r²SCAN run on monoclinic hafnium dioxide (P21/c, #14), C substitutional on O, O sublattice position coordinated by 3 Hf atoms, mean separation 2.08 Å, total spin magnetization 0 μB (charge state +2), 1 μB (charge state +1), metastable state of the +2 defect (remark: one charge is never the lowest (negative U); the spin is unsure; a lower electronic state was found; the host also self-traps holes; such barriers missed their lab check, and real ones can be far lower) finished: classical capture barrier from the configuration-coordinate curves (hole capture at charge +1) = 0.13 eV, Marcus capture barrier (hole capture at charge +1) = 0.12 eV